DFT results

Calculations on Cu9Mg2Y (space group P6_3/mmc) (r2SCAN structure) with HSE06 + Boltzmann transport with a constant relaxation time (remark: the same calculation in r2SCAN missed its lab check on Hall coefficients for a constant mean free path; so anisotropic that a polycrystal's value can lie far from the mean) yield a 295 K ordinary Hall coeff. (low field, B along a, − for electrons, + for holes) of 0.697 ×10⁻¹⁰ m³/C, a low-field ordinary Hall coefficient RH at 295 K for B ∥ c of -1.25 ×10⁻¹⁰ m³/C and an ordinary Hall coefficient R0 in the weak-field limit at 295 K, averaged over directions (negative for electron-like carriers) of 0.050 ×10⁻¹⁰ m³/C.